DFT results

C15 PrFe2 [Fd-3m] was studied in DFT-r2SCAN, where its mean Bader charge (Pr) equals 1.05 e and its mean Bader charge (Fe) equals -0.53 e.